Calculated properties

According to r2SCAN+rVV10, non-crystalline Al2O3-Y2O3 (47 mol% Y2O3, balance Al2O3) (remark: a learned potential made the glass) has a density of 4.204 g/cm³, a Young's modulus of 126.095 GPa, a mean coordination of the cations of 5.354, a mean bond length of 2.086 Å and a formation energy of -3.533 eV/atom.
At the r2SCAN+rVV10 level, non-crystalline Te83As17 (remark: a learned potential made the glass) shows a harmonic heat capacity (100 K) of 0.175 J/(g K), a harmonic heat capacity (150 K) of 0.192 J/(g K), a harmonic heat capacity (200 K) of 0.200 J/(g K), a harmonic heat capacity (250 K) of 0.203 J/(g K), a harmonic heat capacity (300 K) of 0.205 J/(g K) and a harmonic heat capacity (400 K) of 0.207 J/(g K).